Crystal & System & Theory & Remark & O 1s core-level binding energy (CLBE, from the surface's pre-adsorption vacuum level, aligned to one measured peak) [eV] & O 1s binding energy shift relative to the substrate peak [eV] \\
\hline
bare monoclinic HfO2(001) & O atom (bonded to C, and to Hf of the surface) of intact adsorbed CO, coverage 0.95 per nm² & PBEsol ΔSCF on r²SCAN+rVV10 geometries & its lab check passed, but had no case like this; the surface is metastable, as it has a lower form; a bond of the surface opens & 538.06 & 1.87 \\